CaF2 in Fm-3m, interstitial F by HSE06 hybrid DFT → emission bandwidth at 300 K for electron capture by a center of charge 0 0.91 eV
Hf3TiO8 in P-1, Cl on O's site, site 2i at 0.43 0.66 0.92 by HSE06 hybrid DFT (remark: further charges may be stable) → full width at half maximum of the emission band at 300 K for hole capture at charge 0 0.68 eV